Computed values

* cobalt nickel silicide CoNi4Si10 [#87], sheared by +3% between the [001] and [100] axes: rSCAN DOS within ~0.4 eV of E_F 0.205 states/eV per atom